DFT results

Task: estimate the MS0 result for V3SnO8 in P2.
Answer: DOS within ~0.4 eV of E_F 0.101 states/eV per atom, spin polarization ratio near the Fermi energy 99.97 % and largest atomic spin magnetic moment 1.101 μB

Q: What does r2SCAN+rVV10 give for the Ti3Pd2 (110) surface in P4/mmm (t_film = 4.0 Å)?
A: The net magnetic moment μ is 0.5 μB per atom.

Q: What does r2SCAN+D3(BJ) give for a neutral C interstitial (C_i) in LaPdIn4Ga2 in P4/mmm (pure-element reservoirs, 32-atom supercell)?
A: The ΔE_f is 2.9 eV.

Q: What does PBEsol give for the (110) surface of FeRh2Al3 in P4/mmm (6.2 Å film)?
A: The surface energy is 2.3 J m-2.

Task: estimate the PBEsol result for the (0001) surface of Sc2Hf2Zr in R-3m (13.0 Å film).
Answer: surface energy 2.0 J m-2

Q: What does rev-vdW-DF2 give for ordered SiSe0.25S0.75 in P1?
A: The formation energy from the elements is -0.4 eV per atom.

Task: estimate the LDA result for the (110) surface of CoPt2Cu in P4/mmm (5.7 Å film).
Answer: work function φ 5.3 eV

Q: What does AM05 give for a neutral Cu-site vacancy (V_Cu) (site 1 of 2) in AuCu6In in P-6m2 (pure-element reservoirs, 24-atom supercell) (remark: doubtful: it includes the strain energy of another functional's geometry)?
A: The ΔE_f is 1.1 eV.

Task: estimate the vdW-DF-C09 result for RuIr2Si2 in P-3m1.
Answer: DOS within ~0.2 eV of E_F 0.547 states/eV per atom

Q: What does SevenNet-l3i5+D3(BJ) (machine-learned potential) give for Sc4HfTiO10 in Amm2?
A: The formation energy from the elements is -3.5 eV per atom.

Q: What does HISS give for the (001) surface of RbBS3 in P21/c (5.6 Å film)?
A: The calculated lowest direct bandgap is 3.834 eV.

Task: estimate the r2SCAN result for HfNbTi3C5 in I4mm.
Answer: lattice parameter a 3.141 Å and c-axis length 22.07 Å